First-principles data

compound	symmetry	system	functional	result
Fe₄MoTa	-	(10-10) film, thickness of about 8 Å, with substitution of the outermost Fe by Mn	GGA-PBEsol	average nearest-neighbour interatomic distance 2.407 Å; distance between the outermost atomic planes 7.170 Å; shortest interatomic distance between a substituted site and the remainder of the film 2.439 Å
B₃Fe₄	#15	(001) surface plane, film 3.7 angstroms in thickness	GGA-PBEsol	average nearest-neighbour interatomic distance 1.905 Å; distance between the top and bottom atomic planes of the slab 2.753 Å; minimum distance between any two atoms 1.767 Å
PdCo3SiGe3	Cm	(010) surface, 8.9 Å film	r²SCAN	average nearest-neighbour interatomic distance 2.284 Å; distance between the top and bottom atomic planes of the slab 7.999 Å; minimum distance between any two atoms 2.177 Å
MgRhCuSn	F-43m	(110) surface, 4.4 Å film	r²SCAN	average nearest-neighbour interatomic distance 2.617 Å; distance between the top and bottom atomic planes of the slab 2.783 Å; minimum distance between any two atoms 2.598 Å
CoCu₂	#225	(111) surface plane, film 15.6 angstroms in thickness	GGA-PBEsol	average nearest-neighbour interatomic distance 2.331 Å; distance between the top and bottom atomic planes of the slab 13.61 Å; minimum distance between any two atoms 2.270 Å
Au₃In₂Pd₆Sb	#71	(001) surface plane, film 19.3 angstroms in thickness	r²SCAN	average nearest-neighbour interatomic distance 2.745 Å; distance between the top and bottom atomic planes of the slab 17.66 Å; minimum distance between any two atoms 2.655 Å
CuGa₃La	#107	(100) surface plane, film 6.4 angstroms in thickness	r²SCAN	average nearest-neighbour interatomic distance 2.614 Å; distance between the top and bottom atomic planes of the slab 4.743 Å; minimum distance between any two atoms 2.358 Å
Au8Sb	-	(110) film, about 13 Å thick, with Pd for the outermost Au	GGA-PBEsol	average nearest-neighbour interatomic distance 2.716 Å; distance between the outermost atomic planes 10.04 Å; shortest interatomic distance between a substituted site and the remainder of the film 2.579 Å